r2SCAN predicts that Na2LiCoH6(110) in Fm-3m (film thickness 4.9 Å) has a surface energy γ of 0.66 J m-2. GAM gives Ni5Cu(11-20) in P-6m2 (film thickness 7.4 Å) (remark: doubtful: it includes the strain energy of another functional's geometry) a surface energy γ of 2.21 J m-2. SCAN+rVV10 gives SrHg2In2(100) in I4/mmm (film thickness 6.9 Å) (remark: doubtful: it includes the strain energy of another functional's geometry) a surface energy γ of 0.81 J m-2. r2SCAN+D3(BJ)+SOC predicts that IrRhZnSi(110) in F-43m (film thickness 6.3 Å) has a surface energy γ of 1.89 J m-2. HSE06 gives Au5Cu(10-10) in P-62m (film thickness 12.7 Å) (remark: doubtful: it includes the strain energy of another functional's geometry) a surface energy γ of 1.02 J m-2. MS-PBEl gives CaHgBr2(11-20) in R-3m (film thickness 18.7 Å) (remark: doubtful: it includes the strain energy of another functional's geometry) a surface energy γ of 0.23 J m-2. PET-OMat-S (machine-learned potential) gives Ta3TiC3Si(010) in Cm (film thickness 7.6 Å) a surface energy γ of 2.75 J m-2. HSE06 gives Ba3Ni2O6(101) in I4/mmm (film thickness 3.8 Å) (remark: doubtful: it includes the strain energy of another functional's geometry) a surface energy γ of 0.61 J m-2. PET-OMat-S (machine-learned potential) gives Ca2Ni3O8(110) in C2/m (film thickness 10.0 Å) a surface energy γ of 0.76 J m-2. PET-OMat-S (machine-learned potential) predicts that Nb5W3(110) in P4/mmm (film thickness 9.1 Å) has a surface energy γ of 2.46 J m-2. LDA gives Sc2MnFeCGe2(010) in Cm (film thickness 5.5 Å) (remark: doubtful: it includes the strain energy of another functional's geometry) a surface energy γ of 2.50 J m-2. LDA predicts that the (100) surface of ZnAlNO in Pca21 (8.2 Å film) (remark: doubtful: it includes the strain energy of another functional's geometry) has a surface energy γ of 1.72 J m-2. r2SCAN predicts that the (110) surface of Ti3CrRu4 in P4/mmm (8.6 Å film) has a surface energy γ of 2.65 J m-2. HSE06 gives SrSn2Te3(010) in C2/m (film thickness 6.8 Å) (remark: doubtful: it includes the strain energy of another functional's geometry) a surface energy γ of 0.55 J m-2. r2SCAN predicts that the (001) surface of LaBiO4 in C2/c (4.1 Å film) has a surface energy γ of 0.71 J m-2. MACE-MPA-0 (machine-learned potential) predicts that NiBiO4(110) in I41md (film thickness 4.7 Å) has a surface energy γ of 0.54 J m-2. r2SCAN gives Mg2Ga(10-10) in P63/mmc (film thickness 10.8 Å) a surface energy γ of 0.60 J m-2. PET-MAD-S 1.6 (machine-learned potential) predicts that the (001) surface of RuSe2 in Pa-3 (9.0 Å film) has a surface energy γ of 1.07 J m-2. r2SCAN+SOC gives TiTaSb(001) in I4/mmm (film thickness 21.4 Å) a surface energy γ of 0.83 J m-2. MACE-MPA-0 (machine-learned potential) gives Ca6Mg2O(111) in Fm-3m (film thickness 17.5 Å) a surface energy γ of 0.43 J m-2. PBEsol predicts that the (001) surface of Ba2CuP2O8 in C2/m (19.8 Å film) (remark: not the ground state) has a surface energy γ of 0.33 J m-2. MEAM (force field) predicts that Fe3Pt(100) in I4/mmm (film thickness 5.5 Å) has a surface energy γ of 2.70 J m-2. WC predicts that the (110) surface of MnRh2Ga in Fm-3m (10.6 Å film) (remark: doubtful: it includes the strain energy of another functional's geometry) has a surface energy γ of 2.12 J m-2. PBEsol predicts that the (110) surface of Ba2Sr8Mg in C2/m (18.2 Å film) has a surface energy γ of 0.45 J m-2.